Simulation summary

According to PBEsol on HSE06 geometries, Pt on Si's site in zinc-blende SiGe (F-43m) (an ordered alloy, charge +1, spin 1/2, about C3v symmetry, nucleus: Ge with 3 Si at 2.39 to 2.40 Å and 1 Pt at 2.42 Å, 2.42 Å from the atom with the most spin) (remark: sensitive to the k-mesh) has a net spin on the atom (in its Voronoi cell) of 0.158 electrons. At the DFT-r2SCAN level, an O atom (bonded to 1 In, 1 Ga and 1 Zn; 3.59 Å from the defect) at an O vacancy holding one H (charge +1; as H on metal; the missing O was bonded to 2 In and 1 Ga; nearest metals Ga at 1.9 Å, In at 1.9 Å, In at 2.5 Å, Ga at 2.9 Å and Zn at 3.0 Å) in amorphous In-Ga-Zn oxide (In:Ga:Zn = 2:3:1) (remark: not checked against measurements; a learned potential made the glass; without the cell's charged background, about 0.2 eV higher per unit of positive charge; with the core hole its sign may differ) shows an initial-state O 1s binding-energy shift (relative to its element's mean in the defect-free film) of 0.08 eV and an initial-state O 1s binding-energy shift (relative to the same atom without the defect) of 0.14 eV. According to harmonic transition-state theory on RPBE//rev-vdW-DF2, the reaction SiH2I2* → SiH2I* + I* on Si-terminated PtSi(011) (axes b < a < c) precovered with 4.4 PF3 per nm² (1.58 nm² cell) (remark: the layer has a lower arrangement that the search missed; the surface itself rearranges; the layer rearranges into a higher form than its reference, and a lower one may exist; the search may have missed a lower arrangement of the layer; any barrier to entering the layer is left out) has a log10 of the reaction probability per collision from the gas (300 °C, if the layer doesn't block it) of -22.7. At the RPBE//r2SCAN+rVV10 level, the ligand transfer F* + AlCl(CH3)2 → Cl* + AlF(CH3)2, which hands Cl to a top Sc atom (originally bonded to 5 F; already with 2 Cl in place of as many F) on ScF<sub>3</sub>(100) at its fivefold site (1.62 nm^2 surface supercell) (remark: r2SCAN+rVV10 missed its lab check on barriers; a lower path may exist; other bonds change too; the barrier may be largely the molecule's release from another site) shows an activation barrier (from the adsorbed state) of 1.59 eV, a transition-state energy (relative to the separated reactants) of 0.63 eV, a reverse barrier (from the adsorbed products) of 0.61 eV and an overall barrier (largest rise from any state to a later one, desorption included) of 1.59 eV. At the DFT-r2SCAN level, amorphous SiOₓ (x = 1.75) containing one interstitial Ga atom (charge state +1, E<sub>F</sub> at midgap, averaged over the lowest-energy site of each cell) (remark: not checked against measurements; the glass is a bond-switching model) shows a solution energy (against bulk Ga) of 1.74 eV and a solution energy (against a free Ga atom) of -1.10 eV. According to RPBE, a 6-atom Mn cluster on Ru(0001), with a full layer of H in fcc hollows (unreacted with the surface) (remark: the same calculation in r2SCAN+rVV10 missed its lab check; a larger cell may hold a lower, longer shape; rests on an intact structure that is metastable against reacting with the surface) has an energy of the heaped or upright form less the flat-lying form of 0.04 eV. At the DFT-r2SCAN level, an extra Sb atom in organosilicate glass (SiCOH) with one methyl group to three Si (charge 0, mean over cells) (remark: not checked against measurements; the glass is a bond-switching model) shows a barrier to migrate 10 Å from its lowest site of 2.22 eV. At the r2SCAN+rVV10 level, the etch step (*O)3SiF + HF(g) + NH3(g) → (*O)2SiF2 + *OH + NH3(g) (HF breaking the Si-O back bond, with NH3 as the proton's relay) on hydroxylated α-cristobalite SiO<sub>2</sub>(101) with 4.9 single silanols per nm² (1.63 nm^2 surface supercell) (remark: this method missed its lab check on barriers; a better way to the gas may need less) shows an overall barrier (largest rise from any state to a later one, desorption included) of 1.73 eV. According to one-shot HSE06 on r2SCAN+rVV10 orbitals and geometries, a slab model of the tetragonal Hf<sub>0.5</sub>Zr<sub>0.5</sub>O<sub>2</sub> (100) surface (P42/nmc, free-standing, 8 cation layers) (orientation given in the axes of a 3.6 × 3.6 × 5.2 Å cell, Hf planes alternating with Zr planes, 1 HCl per surface, in-plane cell area 37 Å²) (remark: not checked against measurements; the bare film is only metastable; sensitive to the arrangement of H) has a change in ionisation energy from the bare film (from the bulk band edge, mean of both faces) of 0.93 eV. At the binary-encounter-Bethe (BEB) theory on G0W0 levels//ωB97X-D3(BJ) level, gaseous allyl (name: allyl radical) (remark: not checked against measurements) shows a total electron-impact ionization cross section at 70 eV of 8.09 Å², a total electron-impact ionization cross section at 100 eV of 7.81 Å², a total electron-impact ionization cross section at 200 eV of 6.11 Å², a total electron-impact ionization cross section at 500 eV of 3.55 Å² and a total electron-impact ionization cross section at 1000 eV of 2.14 Å². According to DFT-r2SCAN, an N vacancy near the interface of SiO2 on Si3N4 (model 2) (at a depth of 4.9 Å in amorphous Si<sub>3</sub>N<sub>4</sub> from interface 2, 3-fold coordinated by Si) (remark: one site in one model; a metastable level in HSE06; the glass itself may hold the carrier; not converged with the cell's size; the same calculation in HSE06 missed its lab check) has a transition level above valence band of amorphous Si3N4 (-1/-2) of 3.37 eV and a transition level above valence band of amorphous Si3N4 (-2/-3) of 2.59 eV. At the LAK on r2SCAN geometries level, an In atom (bonded to 5 O and 1 H; to 6 O without the defect; 1.87 Å from the defect) at an O vacancy holding two H (charge 0; as two H on metals; the missing O was bonded to 2 In and 1 Ga; nearest metals In at 1.8 Å, In at 2.1 Å, Ga at 2.9 Å, In at 3.2 Å and In at 3.5 Å) in amorphous phase of In-Ga-Zn-O with 10:1:1 cation stoichiometry (remark: such values missed their lab check, which had only other elements; a learned potential made the glass) shows a quadrupole coupling C_Q of ¹¹⁵In of 178 MHz. At the DFT-r2SCAN level, a Ga atom (bonded to 4 O at 1.79 to 1.92 Å) in amorphous In-Ga oxide (In:Ga = 2:1) (defect-free, quenched sample 5) (remark: such values missed their lab check; a learned potential made the glass) shows a quadrupole coupling C_Q of ⁷¹Ga of -15.1 MHz and a field-gradient asymmetry η of 0.85. According to DFT-r2SCAN, an O atom (neighbours In at 2.15 Å (which has 6 O), In at 2.16 Å (5 O), In at 2.19 Å (5 O), In at 2.33 Å (4 O); 2.47 Å from the defect) at an O vacancy holding two H (charge 0; as two H on metals; the missing O was bonded to 4 In; nearest metals In at 2.0 Å, In at 2.2 Å, In at 2.3 Å, In at 2.4 Å and In at 3.3 Å) in amorphous In2O3 (remark: not checked against measurements; a learned potential made the glass; with the core hole its sign may differ) has an initial-state O 1s binding-energy shift (relative to its element's mean in the defect-free film) of 0.07 eV and an initial-state O 1s binding-energy shift (relative to the same atom without the defect) of -0.56 eV. According to DFT-PBEsol, niobium replacing tungsten at the 71-degree mixed (1/2)⟨111⟩ dislocation in W (Im-3m, No. 229) (b = 1/2⟨111⟩, line direction ⟨111⟩, slip plane (110), defect spacing of 8.2 Å along the line) (remark: the same calculation in r2SCAN missed its lab check) has a binding energy to the dislocation (positive if they attract) of 0.31 eV. At the r2SCAN+rVV10 level, Nb_4 cluster on clean Si-Co-Si-trilayer-terminated CoSi<sub>2</sub>(111) (adsorbed without reacting with the surface) (remark: this method missed its lab check; rests on an intact structure that is metastable against reacting with the surface; the flat form isn't level) shows an energy of the heaped or upright form less the flat-lying form of 1.06 eV. According to DD-PBE0 on HSE06 geometries, a Cu interstitial defect adjacent to N substituting for O (Cu<sub>i</sub>–N<sub>O</sub>) in sapphire (Al<sub>2</sub>O<sub>3</sub>) (charge +2, spin 1, about C1 symmetry, nucleus: Cu with 5 O at 1.93 to 2.01 Å, 1 N at 1.94 Å and 2 Al at 2.26 to 2.28 Å, part of the defect and with the most spin) (remark: transition-metal guests' couplings missed their lab check; the orbital term is left out, and may be large) has an axial ⁶³Cu hyperfine coupling b (A∥ = a + 2b) of -61.1 MHz. At the DFT-r2SCAN level, an O atom (bonded to 1 In, 1 Ga and 1 Zn; 3.42 Å from the defect) at an O vacancy with one H 2.6 Å away (charge -1; as H on metal; the missing O was bonded to 2 In and 2 Zn; the metals nearest to the vacant site are In at 1.6 Å, In at 2.0 Å, Zn at 2.2 Å, Zn at 2.3 Å and Ga at 3.4 Å) in low-density a-InGaZnO<sub>4</sub> model with ρ = 5.24 g·cm⁻³ (remark: such values missed their lab check; a learned potential made the glass; metals trap two of the electrons, and in HSE06 such forms are almost never as stable as charge +1) shows a quadrupole coupling C_Q of ¹⁷O of -3.53 MHz and a field-gradient asymmetry η of 0.79. At the DFT-r2SCAN level, P substituting for N adjacent to Be substituting for Ga (P<sub>N</sub>–Be<sub>Ga</sub>) in gallium nitride (GaN) (charge +1, C1 symmetry, atom: the defect's Be, with 3 N and 1 P as neighbours) shows a single-atom (Einstein) wavenumber (stiffest axis, with all other atoms held) of 708 cm-1, a single-atom (Einstein) wavenumber (middle axis, with all other atoms held) of 702 cm-1 and a single-atom (Einstein) wavenumber (softest axis, with all other atoms held) of 482 cm-1. According to DFT-HSE06, Sn substituting for Al (Sn<sub>Al</sub>) in rhombohedral perovskite LaAlO<sub>3</sub> (ground-state structure at each charge state q) (remark: rough, as the host's stress is far from linear; it may have changed its form; not checked against measurements) has a change in formation energy at -2% biaxial strain in the (001) plane (charge +1, Fermi level at the valence band top) of 553 meV. According to HISS, a vacant O site adjacent to C substituting for O (Va<sub>O</sub>–C<sub>O</sub>) in beta-Ga<sub>2</sub>O<sub>3</sub> (C2/m, No. 12) (O sites with 4 Ga ligands, mean bond length 2.01 Å, and 3 Ga ligands, mean bond length 1.87 Å, net spin moment 1 μB when the charge is -1 and 0 μB when it is -2, metastable geometry at charge -1) (remark: one charge is never the lowest (negative U); such barriers missed their lab check, and real ones can be far lower) has a classical capture barrier from the configuration-coordinate curves (electron capture at charge -1) of 0.01 eV and a Marcus capture barrier (electron capture at charge -1) of 0.02 eV. According to DFT-r2SCAN, Ni on Ga's site in Ga7AlAs8 (F-43m) (an ordered alloy, on the 4a site with 4 As neighbours at a mean 2.46 Å) has a Bader charge of the Ni atom (defect charge 0) of 0.37 e, a Bader charge of the Ni atom (defect charge -1) of 0.33 e and a Bader charge of the Ni atom (defect charge -2) of 0.19 e. At the rev-vdW-DF2 level, the band of the rock of CH3 bonded to N (mixed with the N-C stretch of CH2 bonded to C and N; the higher in wavenumber of 2 such; 2 modes per cell) at the reacting site after the step Ge-H* + Hf(NEtMe)4 → Ge-Hf(NEtMe)3* + HNEtMe on Ge(100)-(2×1), with one H on each dimer atom (1.3 nm² cell) (remark: not checked against measurements; the product may have lower forms) shows an infrared intensity (per cell, field normal to the surface) of 7.8 km/mol. At the r2SCAN+rVV10 level, the reaction Ta-O + H2S → Ta-SH + H-O of one molecule with one Ta-O bond in amorphous Ta<sub>2</sub>O<sub>5</sub> network (for cleavage of one 1.84 Å bond selected for a low transition-state energy, where the attacked Ta has 6 O neighbors and the departing O has 2 Ta neighbors, with an Ta–O–Ta angle of 141°) (remark: a learned potential made the glass; other bonds change too; the attacked bond doesn't fully break; a higher saddle may lie on the way) shows a zero-point correction to the transition-state energy (relative to the free gas and the empty glass) of 0.13 eV. According to rev-vdW-DF2, c-CH<sub>2</sub>CHCHCHCHCH on RuAl(110) with mixed Al/Ru termination (remark: this method missed its lab check) has a formation energy (against CH4(g) and H2(g)) of 4.59 eV. According to DFT-r2SCAN, an O atom (bonded to 3 Ga at 1.80 to 1.93 Å) in amorphous Ga-Zn oxide (Ga:Zn = 5:1) (defect-free, quenched sample 3) (remark: such values missed their lab check; a learned potential made the glass) has a quadrupole coupling C_Q of ¹⁷O of 5.39 MHz and a field-gradient asymmetry η of 0.45. According to HSE06 on r2SCAN geometries, an O atom (bonded to 1 Ga and 2 Zn at 1.87 to 2.01 Å) in amorphous phase of In-Ga-Zn-O with 1:3:6 cation stoichiometry (defect-free, melt-quenched sample 5) (remark: such values missed their lab check; a learned potential made the glass) has a quadrupole coupling C_Q of ¹⁷O of -5.42 MHz. At the rev-vdW-DF2 level, the Rh(CH<sub>2</sub>CHCH<sub>2</sub>)<sub>2</sub>* fragmentation step giving Rh(CH<sub>2</sub>CHCH<sub>2</sub>)* + CH<sub>2</sub>CHCH<sub>2</sub>* on an Rh(100) slab shows a Rh-C distance in the transition state (breaking bond) of 3.08 Å, a magnitude of the transition state's imaginary frequency (rigid slab) of 156 cm-1, a net Bader charge on the adsorbate in the transition state of -0.29 e and a zero-point correction to the forward barrier of -0.03 eV. At the DFT-r2SCAN level, an O atom (bonded to 3 In and 1 Ga; 2.72 Å from the defect) at an O vacancy holding one H (charge +1; as H on metal; the missing O was bonded to 3 In and 1 Ga; nearest metals Ga at 1.8 Å, In at 2.2 Å, In at 2.3 Å, In at 2.8 Å and Ga at 3.4 Å) in amorphous In-Ga oxide (In:Ga = 3:1) (remark: such values missed their lab check; a learned potential made the glass) shows a quadrupole coupling C_Q of ¹⁷O of 2.31 MHz and a field-gradient asymmetry η of 0.66. According to HISS, a vacant O site adjacent to Si substituting for Hf (Va<sub>O</sub>–Si<sub>Hf</sub>) in m-HfO<sub>2</sub> (at the O site with 3 Hf neighbors (average distance 2.08 Å), spin moment 1 μB in the -1 charge state and 0 μB in the -2 charge state) (remark: the host also self-traps holes; such values missed their lab check) has a vertical emission energy if radiative (hole capture at charge -2) of 5.11 eV. According to optB88-vdW//rev-vdW-DF2, the elementary step CF<sub>3</sub>CHO* → CF<sub>3</sub>CO* + H* on N-covered Ir(111) with 3.9 preadsorbed N atoms per nm² (cell cross-section 1.03 nm^2) (remark: the same calculation in rev-vdW-DF2 missed its lab check on clean surfaces' barriers; any barrier to entering the layer is left out) has an energy of the transition state relative to the gas-phase reactant of -0.58 eV. According to DFT-HSE06, Sc substituting for Li (Sc<sub>Li</sub>) in rhombohedral LiNbO<sub>3</sub> (R3c, No. 161) (remark: less sure for a partly filled d or f shell; the host's gap is unsure) has a transition level above valence band (+2/+1) of 4.52 eV and a transition level below conduction band (+2/+1) of 0.61 eV.